{"compound": "Co2Ge3Ho3(010) surface", "space_group": "Cmcm, orthorhombic", "system": "terminated by 2 Ho, with 2 Ge beneath", "method": "DFT-r2SCAN", "outer atoms move out from slab middle (Ho) [Å]": -0.13}